- LiFe5O8 (P4332): r²SCAN with spin-orbit coupling λ_100 (r2SCAN) -7 ppm, λ_111 (r2SCAN) -2 ppm, polycrystalline magnetostriction λ<sub>s</sub> (r2SCAN) -4 ppm